First-principles data

At the HSE06 level, hexagonal HfTiOS (space group P63mc, hexagonal) shows a calculated energy gap of 0.00 eV.
According to HSE06, orthorhombic HfZrPd4 (space group Cmmm, orthorhombic) has a calculated energy gap of 0.00 eV.